Compound; Space group; System; Theory; Remark; Result
SiO2 (amorphous, surface OH: 4.1 nm⁻²); -; band of the antisymmetric Si-Cl stretch of Cl bonded to Si (one mode per cell) at the reacting site before the step O-H* + O-Si(nPr)Cl2* → (O)2Si(nPr)Cl* + HCl (earlier: Si(nPr)Cl3 binds at O-H and loses Cl as HCl), computational cell 1.5 nm² in area; rev-vdW-DF2; "such values missed their lab check in r2SCAN+rVV10; one small patch, and a learned potential made the glass"; harmonic frequency 560 cm-1
a-Si3N4 surface (4.3 NH2 nm⁻², 4.3 NH nm⁻²); -; "band of the rock of CH3 bonded to Si (mixed with the wag of NH2 bonded to Si; the 4th highest in wavenumber of 4 such; one mode per cell) at the reacting site after the step N-H* + SiMe3(NMe2) → N-SiMe3* + HNMe2, computational cell 1.2 nm² in area"; r2SCAN+rVV10; "such values missed their lab check in r2SCAN+rVV10; one small patch, and a learned potential made the glass; the product may have lower forms"; "harmonic frequency 661 cm-1; vibrational wavenumber in the harmonic approximation with hydrogen exchanged for deuterium 498 cm-1"
clean Mo(110); -; "band of the Mo-F stretch of F bonded to Mo and W (mixed with the W-F stretch of F bonded to Mo and W; 2 modes per cell) at the reacting site after the step WF4* → WF3* + F* (earlier: WF6 dissociates at its bond to F, then the fragment gives F to the face), computational cell 1.1 nm² in area"; GGA-PBEsol; "such values missed their lab check in r2SCAN+rVV10; the product may have lower forms"; harmonic freq. (intensity-weighted avg.) 353 cm-1
corundum (alumina); -; La-on-Al substitution next to a C-on-Al substitution (La_Al–C_Al), charge 0, C1 symmetry, local vibrational mode: the 2nd highest of 3; HSE06 at r2SCAN's lattice; its lab check passed, but had no case like this; harmonic vibrational frequency 1202 cm-1
wurtzite gallium nitride; P63mc; Ga self-interstitial next to a P-on-N substitution (Ga_i–P_N), charge +3, Cs symmetry, local vibrational mode: the 3rd highest of 3, in a phonon gap; HSE06 at r2SCAN's lattice; its lab check passed, but had no case like this; harmonic vibrational frequency 413 cm-1
InGaZnO4 (amorphous, surface OH: 6.9 nm⁻²); -; band of the antisymmetric W-F stretch of F bonded to W (one mode per cell) at the reacting site before the step O-H* + O-WF5* → (O)2WF4* + HF (earlier: WF6 binds at O-H and loses F as HF), computational cell 1.2 nm² in area; r2SCAN+rVV10; "such values missed their lab check in r2SCAN+rVV10; one small patch, and a learned potential made the glass"; "harmonic frequency 596 cm-1; vibrational wavenumber in the harmonic approximation with hydrogen exchanged for deuterium 589 cm-1"
hydroxylated (-111)-oriented monoclinic HfO2 surface with 2.3 × 10¹⁴ terminal and 2.3 × 10¹⁴ bridging OH per cm²; -; "band of the bend of OH bonded to two Hf (the lower in wavenumber of 2 such; 3 modes per cell) at the reacting site before the step O-H* + TiCl4 → O-TiCl3* + HCl, computational cell 1.3 nm² in area"; rev-vdW-DF2; such values missed their lab check in r2SCAN+rVV10; harmonic freq. (intensity-weighted avg.) 936 cm-1